DFT results

r2SCAN predicts that a Ti-on-In substitution (Ti_In) (next to 4 Sb) in Al2 As1 In2 Sb3 (Pmm2) (25% Ti doping) has a total spin moment per cell of 1 μ_B and a largest atomic spin magnetic moment of 0.925 μ_B.
PBEsol predicts that a neutral Al-on-Co antisite (Al_Co) in cobalt aluminide (CoAl) (R-3m) (cobalt-rich, 32 atoms/cell) has an E_f of 0.78 eV.
PBEsol gives the (100) surface of In1 Ni2 Sb1 (Pmn2_1) (t_film = 3.8 Å) a work function Φ of 4.33 eV.
PBEsol gives the (110) surface of TiNiSi (F-43m) (5.9 Å film) an average nearest-neighbor distance of 2.316 Å, a separation of the film's two opposite outermost atomic planes of 3.900 Å and a minimum atomic pair distance r_min of 2.295 Å.
PBEsol predicts that the (11-20) surface of Al2 C1 Te1 (R3m) (t_film = 5.4 Å) has an ionization energy of 4.39 eV.
PBE gives the (11-20) surface of ordered Sn0.25Si0.75 (R3m) (8.1 Å slab, dangling bonds saturated with H) a calculated VBM–CBM gap of 1.17 eV.
HSE06 gives a 2D sheet of Bi1 Sb1 Te3 a calculated VBM–CBM gap of 1.15 eV.
PBE gives Nb1 S4 Se4 Ta1 Tl6 (Cmm2) a calculated density of 6.432 g cm⁻³, an average nearest-neighbor distance of 2.648 Å, a cell parameter a of 10.83 Å, a lattice constant b of 11.61 Å, a c lattice constant of 7.983 Å and a mean separation ⟨d⟩ between niobium and its 4 closest neighbors of 2.355 Å.
PBEsol gives the (110) surface of CsCl-type cesium hydride (Pm-3m) (t_film = 21.8 Å) an ionization energy of 2.85 eV.
LDA gives SnGe (F-43m) an electronic density of states near the Fermi level (within about 0.4 eV) of 0.051 states/eV per atom, a G_H of 37.01 GPa, a polycrystalline Young's modulus (Hill) of 90.90 GPa, an elastic stiffness coefficient c11 of 91.67 GPa, an elastic stiffness coefficient c12 of 37.71 GPa and an elastic stiffness coefficient c44 of 45.74 GPa.
PBE predicts that a 2D sheet of Cr4 Ge1 Se12 Si2 Sn1 has an average nearest-neighbor distance of 2.423 Å, a thickness t measured between outermost atomic centres of 3.342 Å, a cell parameter a of 6.367 Å, a lattice constant b of 11.05 Å, a mean separation ⟨d⟩ between germanium and its 4 closest neighbors of 2.394 Å and a mean separation ⟨d⟩ between tin and its 4 closest neighbors of 2.568 Å.
LDA predicts that the (11-20) surface of ordered CdS0.2Te0.8 (R3m) (t_film = 8.9 Å) has an ionization energy of 5.52 eV.
PBE gives a neutral Sc vacancy in L12 ScPd3 (Pm-3m) (32-atom cell) (remark: doubtful) an electronic density of states near the Fermi level (within about 0.4 eV) of 0.719 states/eV per atom.
PET-OMat-S+D3(BJ) (machine-learned potential) predicts that Br1 Cl1 N2 Ti2 (R3m) has a min. optical phonon freq. at Γ (imag. as negative) of 91.55 1/cm.
PBEsol predicts that the (110) surface of Ag1 Cd1 (Pm-3m) (t_film = 9.4 Å) has an electronic density of states near the Fermi level (within about 0.2 eV) of 0.319 states/eV per atom.
LDA predicts that the (110) surface of Nb2 Pt1 Ru1 (P4/mmm) (t_film = 6.0 Å) has a calculated VBM–CBM gap of 0.00 eV.